Simulation summary

a free-standing (-111) film of 6 cation layers cut from monoclinic (P21/c) HfO2, bare, doped with 2 Y for Hf and 1 O vacancy per 44 Å² cell, dopants in the outermost cation layer by r²SCAN on r²SCAN+rVV10 geometries (remark: the same calculation in r2SCAN+rVV10 missed its lab check) → Y seg. energy vs. mid-slab position (favourable when negative) -1.195 eV per Y